{"formula": "gas-phase dissociative electron attachment e⁻ + SiEt(NMe2)3 → SiEt(NMe2)2⁻ + NMe2", "xc": "r2SCAN-D4//ωB97X-D3(BJ)", "remark": "not checked against measurements", "reaction threshold energy from thermochemistry at 0 K [eV]": 2.94}
{"formula": "Si₀.₅Ge₀.₅(100)(2×1) with two Cl per dimer (one on each atom)", "case": "etch step (*Ge)(*Si)(*SiCl)GeCl + HCl(g) → (*Ge)(*SiCl)GeCl2 + *SiH (HCl breaking the Ge-Si back bond), at the Ge that starts bonded to Cl at 2.16, Si at 2.41, Si at 2.47 and Ge at 2.44 Å, whose 2.41 Å bond breaks, 1.22 nm² cell", "xc": "rev-vdW-DF2//r2SCAN+rVV10", "remark": "not checked against measurements; one random arrangement of the alloy", "initial-state adsorption energy Ead (negative for binding) [eV]": -0.15, "reaction energy from separated reactants to product at the most favorable site found [eV]": 0.21}
{"formula": "hafnium silicide (HfSi)", "sg": "Pnma", "case": "antisite Hf on the Si sublattice", "xc": "DFT-r2SCAN", "point-defect relaxation volume from a 96-site supercell calculation [Å^3]": 13.7, "Bader charge of the Hf antisite atom [e]": 0.17}
{"formula": "4H-SiC(0001), with one OH on each top Si atom", "case": "reaction OH* + aniline → NHPh* + H2O, 0.98 nm² cell", "xc": "r2SCAN+rVV10", "remark": "on the hexagonally stacked one of this polytype's two terraces", "d(Si–N) of the new bond in the product [Å]": 1.75}
{"formula": "Si–N bond cleavage in the silicon nitride cluster model Si(NH₂)₃-NHSiH₃ by HF with acetic acid in aqueous solution", "case": "3 additional explicit water molecules, 1 M preassociated etchant, associative pathway", "xc": "LC-ωPBE-D3(BJ)/SMD//B3LYP-D4", "remark": "this method missed its lab check", "G_rel of the product complex (25 °C, reference: infinitely separated reactants) [kJ mol⁻¹]": -97.8}
{"formula": "dissociative electron capture by gaseous Rh(CO)₄ to form the Rh(CO)₃⁻ anion and neutral CO", "xc": "ωB97M-V//ωB97X-D3(BJ)", "remark": "not checked against measurements", "reaction threshold energy from thermochemistry at 0 K [eV]": -1.33}
{"formula": "pre-reaction complex of the gas-phase reaction MoOF₄ + Si(NH₂)₄ → Mo(NHSi(NH₂)₃)(OH)F₄", "case": "singlet; second reactant: a molecular model of an amino group; surface modeled: silicon nitride", "xc": "PBE0-D3(BJ)//ωB97X-D3(BJ)", "remark": "not checked against measurements", "H − H(separated reactants) at 298 K [kJ mol⁻¹]": -66.7}
{"formula": "first transition state in the aqueous cleavage of the Si-O bond of Si(OSiH3)2(CH3)-OSiH3 (a cluster model of a low-k organosilicate) by water", "case": "3 further explicit waters, in pure water, associative path; at this point: Si-O forms and 2 H transfers", "xc": "B3LYP-D4/C-PCM", "Si–O_LG distance (LG: leaving group) [Å]": 1.685, "abs(ν_imag) [1/cm]": 277, "d(Si–O) of the forming bond [Å]": 1.843, "bond angle between the attacking and departing groups [degrees]": 85}
{"formula": "Si₂₈B₆P₄O₇₅ model of BPSG with three B and two P for every 14 Si", "case": "reaction Si-O + H2O → Si-OH + H-O of one molecule with one Si-O bond, one scissile bond of 1.62 Å selected for a low-lying transition state, with 4 O around the target Si and 2 Si around the leaving O, whose other bond is at 133° to it", "xc": "r2SCAN on r2SCAN+rVV10 geometries", "remark": "not checked against measurements; the glass is a bond-switching model", "pre-reactive complex energy relative to the separated reactants (free molecule and empty glass) [eV]": -0.78}
{"formula": "monoclinic HfO₂", "sg": "P2₁/c", "case": "F-H pair (Fᵢ–Hᵢ), charge +1, spin 1/2, about C1 symmetry, nucleus: Hf with 7 O at 2.07 to 2.20 Å, 2.17 Å from the atom with the most spin", "xc": "DFT-HSE06", "remark": "the isotropic part lacks core polarization", "hafnium-177 hyperfine interaction tensor eigenvalue closest to zero [MHz]": -17.3, "¹⁷⁷Hf principal hyperfine coupling constant (middle by magnitude) [MHz]": -18.4, "¹⁷⁷Hf principal hyperfine coupling constant (largest in magnitude) [MHz]": -20.2}
{"formula": "D019 Al3Y(0001) with one adsorbed C atom per cell", "case": "cell cross-section parallel to the surface: 137 Å²", "xc": "DFT-r2SCAN", "avg. Al-C bond length, deposit–substrate [Å]": 1.97, "avg. Y-C bond length, deposit–substrate [Å]": 2.48}
{"formula": "PhEt adsorbed on Ru(10-11)", "case": "PhEt: ethylbenzene", "xc": "r2SCAN+rVV10//rev-vdW-DF2", "remark": "the same calculation in rev-vdW-DF2 missed its lab check on binding energies", "Gibbs adsorption energy within the harmonic approximation at 200 °C and 10 Pa [eV]": -1.90, "Gibbs adsorption energy within the harmonic approximation at 300 °C and 10 Pa [eV]": -1.60, "Gibbs adsorption energy within the harmonic approximation at 400 °C and 10 Pa [eV]": -1.30}
{"formula": "one Ta atom on free-standing monolayer 1T-TiS2 with one S vacancy in the upper face", "xc": "r2SCAN+rVV10", "remark": "not checked against measurements; the atom pulls one of the sheet's from its place; assumes that the spin changes freely", "out-of-plane migration barrier through the layer, starting at the deepest site [eV]": 1.77}
{"formula": "bare Cu(111) versus amorphous SiO2 with 4.1 OH per nm²", "case": "initial uptake of pentakis(dimethylamido)tantalum after the inhibitor bis(dimethylamino)dimethylsilane (100 Pa; a full layer wherever it stays), precursor at 10 Pa", "xc": "transition-state theory on optB88-vdW//r2SCAN+rVV10 (no better than guessing on published processes)", "remark": "r2SCAN+rVV10 missed its lab check on sticking probabilities; first steps on ideal surfaces, not a film's selectivity; one patch of a glass that a learned potential made; the slab has a lower form; this approach missed its lab check on selectivity; uptake on Cu(111) may be too high; uptake on SiO2 may be too high", "lg of the substrate-to-substrate uptake rate ratio, Cu(111) divided by SiO₂, T = 150 °C": 13.6, "lg of the substrate-to-substrate uptake rate ratio, Cu(111) divided by SiO₂, T = 250 °C": 12.8, "lg of the substrate-to-substrate uptake rate ratio, Cu(111) divided by SiO₂, T = 350 °C": 11.9}
{"formula": "an extra Ga atom in hydrogenated amorphous silicon carbide (SiC:H) with 42% H", "case": "charge 0, mean over cells' lowest sites", "xc": "r2SCAN+rVV10 on r2SCAN geometries", "remark": "not checked against measurements; the glass is a bond-switching model", "solution energy relative to bulk Ga [eV]": 1.70, "solution energy with a gas-phase Ga atom as reference [eV]": -1.33}
{"formula": "gas-phase dissociative ionization e⁻ + OEt → HCHO + CH3⁺ + 2 e⁻", "case": "parent molecule: ethoxyl radical", "xc": "PBE0-D3(BJ)//ωB97X-D3(BJ)", "remark": "not checked against measurements; a structure keeps a stray imaginary mode", "reaction threshold energy from thermochemistry at 0 K [eV]": 10.75}
{"formula": "O₂ adsorbed on (112)-oriented, Si-terminated tetragonal MoSi₂ after prior adsorption of 12.1 O atoms/nm²", "case": "simulation cell of 1.24 nm² in the surface plane", "xc": "optB88-vdW//rev-vdW-DF2", "remark": "the same calculation in rev-vdW-DF2 missed its lab check on clean surfaces; the surface itself rearranges; it may split as it lands; the layer has a lower arrangement that the search missed; may include a further rebuilding of the surface", "energy of adsorption (negative = exothermic) [eV]": -3.19}
{"formula": "a 4-atom W cluster on bare WC(0001), ending in W", "case": "unreacted with the surface", "xc": "DFT-PBEsol", "remark": "the same calculation in r2SCAN+rVV10 missed its lab check", "energy of the heaped or upright form less the flat-lying form [eV]": 1.65}
{"formula": "aqueous-phase scission of the germanium–silicon bond in Ge(OH)₃-SiH₃ (a molecular model for SiGe) by HF", "case": "with 3 extra explicit water molecules and 1 M etchant, via an associative route other than the lowest route identified", "xc": "PBE0-D3(BJ)/SMD//B3LYP-D4", "remark": "this method missed its lab check; ωB97M-V's barriers for Ge and SiGe are far above those from measured etch rates", "Gibbs energy of activation at 25 °C taken as the largest increase from the reactants or any preceding minimum [kJ mol⁻¹]": 165.4}
{"formula": "reaction Mo(PhEt)2* → Mo(cyclo[C(CHCH3)CHCHCHCHCH])(PhEt)* + H* on Mo(110) precovered with 0.6 PhEt per nm²", "case": "1.75 nm² cell, PhEt: ethylbenzene", "xc": "harmonic transition-state theory on optB88-vdW//rev-vdW-DF2", "remark": "the same calculation in rev-vdW-DF2 missed its lab check on clean surfaces' barriers; any barrier to entering the layer is left out; may be too fast, as any rise to the separated fragments isn't counted", "log₁₀ of the reaction probability per gas-surface collision at 300 °C, without blocking by the layer": 0.0}
{"formula": "gaseous WOCl4(AsH3)", "case": "name: (arsine)tetrachlorooxotungsten", "xc": "ωB97M-V without VV10//ωB97X-D3(BJ)", "total dipole moment [D]": 3.46}
{"formula": "gas-phase dissociative attachment (e + SnH₂(NH₃) → H + SnH(NH₃)⁻, anion made up of weakly associated fragments)", "xc": "r2SCAN-D4//ωB97X-D3(BJ)", "remark": "not checked against measurements", "reaction threshold energy from thermochemistry at 0 K [eV]": 1.88}
{"formula": "amorphous In-Ga-Zn-O (In:Ga:Zn = 2:1:1)", "case": "O atom (neighbours Zn at 2.00 Å (which has 3 O), In at 2.06 Å (5 O), In at 2.11 Å (5 O); 2.92 Å from the defect) at an O vacancy (charge 0; the missing O was bonded to 3 In and 1 Zn; nearest metals Zn at 1.8 Å, In at 1.9 Å, In at 2.1 Å, In at 2.2 Å and In at 3.6 Å)", "xc": "LAK on r2SCAN geometries", "remark": "such values missed their lab check; a learned potential made the glass; includes a lasting rearrangement of the glass", "nuclear quadrupole coupling constant C_Q of ¹⁷O [MHz]": 3.06, "electric field gradient asymmetry parameter": 0.43}
{"formula": "surface monovacancy on fcc Cu(111)", "case": "ideal bulk termination", "xc": "DFT-r2SCAN", "remark": "not checked against measurements", "harmonic TST rate prefactor ν0 [THz]": 7.6, "magnitude of the imaginary frequency at the transition state [THz]": 2.6}
{"formula": "t-Hf₀.₅Zr₀.₅O₂ (101) slab in vacuum (P42/nmc, 6 cation layers)", "case": "indexed on a 3.6 × 3.6 × 5.2 Å cell, Hf and Zr in alternate planes, bare, doped with 2 Gd for Hf and 1 O vacancy per 45 Å² cell, dopants in the outermost cation layer", "xc": "r2SCAN+rVV10", "remark": "not checked against measurements; the doped film is only metastable", "solution energy relative to bixbyite Gd₂O₃ and monoclinic HfO₂ [eV per Gd]": -0.960, "change in vacuum-level offset upon doping (face nearer the dopants minus far face) [eV]": -0.14}
{"formula": "gas-phase reaction RuCp2 + Si(NH2)4 → Ru(NHSi(NH2)3)Cp + CpH", "case": "second reactant: a molecular model of an amino group; surface modeled: silicon nitride", "xc": "transition-state theory with Eckart tunneling on PBE0-D3(BJ)//ωB97X-D3(BJ)", "remark": "not checked against measurements; another of the model's groups binds in the highest saddle, which may lie too low", "log10 k at 100 °C (high-pressure limit, k in cm³ molecule⁻¹ s⁻¹)": -39.9, "log10 k at 200 °C (high-pressure limit, k in cm³ molecule⁻¹ s⁻¹)": -34.6, "log10 k at 300 °C (high-pressure limit, k in cm³ molecule⁻¹ s⁻¹)": -31.1, "log10 k at 400 °C (high-pressure limit, k in cm³ molecule⁻¹ s⁻¹)": -28.6}
{"formula": "the gas-phase protolysis MoOF4 + HCOOH → MoO(HCOO)F3 + HF", "xc": "ωB97M-V//ωB97X-D3(BJ)", "remark": "this method missed its lab check on transition metals' reaction enthalpies", "ΔrH(298 K) [kJ mol⁻¹]": 18.4, "Gibbs free energy of the products relative to the reactants at 100 °C and 1 bar [kJ mol⁻¹]": 26.6, "Gibbs free energy of the products relative to the reactants at 200 °C and 1 bar [kJ mol⁻¹]": 28.4, "Gibbs free energy of the products relative to the reactants at 300 °C and 1 bar [kJ mol⁻¹]": 30.1, "Gibbs free energy of the products relative to the reactants at 400 °C and 1 bar [kJ mol⁻¹]": 31.6}
{"formula": "a Si dangling bond (backed by three Si) with N in place of the Si near the interface of Al2O3 on Si(001)", "case": "0.9 Å into the Si from interface 1, the upper (001) face of Si against Al2O3", "xc": "DFT-HSE06", "remark": "one site in one model", "total spin magnetisation in charge state 0 [μB]": 0.00, "nearest-neighbor distance of the N atom, to Si, charge state 0 [Å]": 1.826, "intrinsic atomic orbital (IAO) partial charge of N in charge state 0 [e]": -0.97}
{"formula": "diamond-cubic Ge", "sg": "Fd-3m", "case": "As on Ge's site next to P on Ge's site, in its lowest form at each charge", "xc": "DD-r2SCAN", "remark": "the pair may not be bound", "Ω_rel for q = +2 with EF at the valence-band maximum [Å^3]": 1.3, "ΔV_rel (q = +2, EF = EC) [Å^3]": 16.8, "slope of defect formation energy vs. (001) biaxial tensile strain, charge state +2, Fermi level at VBM [meV/%]": -8, "slope of defect formation energy vs. tensile strain, uniaxial stress along [110], charge +2, Fermi level at the valence band edge [meV/%]": -4}
{"formula": "aqueous cleavage of the Hf-N bond of Hf(NH2)3-NHHf(NH2)3 (a cluster model of a nitrogen-rich nitride of Hf) by HF2⁻", "case": "extra explicit waters: 3, etchant: 1 M, path: new group binds to the metal first", "xc": "PBE0-D3(BJ)/SMD//B3LYP-D4", "remark": "this method missed its lab check; in ωB97M-V/SMD it lies below a neighboring minimum, so is no barrier from that side; includes the metal's uptake of water; the metal may hold too few waters; forms with a further bridge, which can be much lower, were left out", "G_rel of the 1st TS (forming Hf–F bond, 25 °C, zero at separated reactants) [kJ mol⁻¹]": -299.7}
{"formula": "gas-phase dissociative electron attachment e⁻ + As(iPr)Cl2 → AsCl2⁻ + iPr", "xc": "B2GP-PLYP-D3(BJ)//ωB97X-D3(BJ)", "remark": "not checked against measurements; a ground state's spin is unsure", "reaction threshold energy from thermochemistry at 0 K [eV]": 0.79}
{"formula": "gaseous S(O)H", "case": "name: hydridooxosulfur", "xc": "r2SCAN-D4//ωB97X-D3(BJ)", "remark": "not checked against measurements", "first vertical ionization energy [eV]": 10.33, "adiabatic IP [eV]": 10.25, "EA_v [eV]": 0.94, "VDE of the anion [eV]": 1.16}